Simulation summary

Task: estimate the GGA-PBEsol result for intergranular diffusion of S in fcc Cu along the (321)[$\bar{1}$11] symmetric tilt CSL boundary (Σ7) (remark: the same calculation in r2SCAN missed its lab check; may depend on the cell's width).
Answer: activation energy in the easiest direction minus the bulk value -0.24 eV and activation enthalpy of s·δ·D$_{gb}$ relative to volume diffusion, lowest-energy direction -1.27 eV

Q: What does r²SCAN give for Ru transport along the Σ5 (001) twist grain boundary in fcc Rh (remark: this method missed its lab check; may depend on the cell's width; not relaxed in its magnetic state)?
A: The activation energy in the easiest direction minus the bulk value is -1.80 eV and the activation enthalpy of s·δ·D$_{gb}$ relative to volume diffusion, lowest-energy direction is -1.88 eV.

Task: estimate the GGA-PBEsol result for Cl diffusion along the coincidence interface of Cu(001) with TiN(001) (surface cell ratio 13:9, misorientation 33.7°, ε1 = 1.5% and ε2 = 1.5% in TiN) (remark: the same calculation in r2SCAN missed its lab check; an idealized interface; may depend on the cell's width).
Answer: activation energy in the easiest direction minus the bulk value -0.67 eV and activation enthalpy of s·δ·D$_{gb}$ relative to volume diffusion, lowest-energy direction -2.36 eV

Q: What does r²SCAN give for F diffusion along the coincidence interface of Rh(111) with Al-terminated α-Al2O3(0001) (matched at 3:1 surface cells, rotated by 30°, Al2O3 strained by -2.2% and -2.2%) (remark: this method missed its lab check; an idealized interface; some host atoms leave their sites in the lowest form; the cell's two interfaces act on each other across the thin layer)?
A: The activation energy in the easiest direction minus the bulk value is -0.33 eV and the activation enthalpy of s·δ·D$_{gb}$ relative to volume diffusion, lowest-energy direction is -2.99 eV.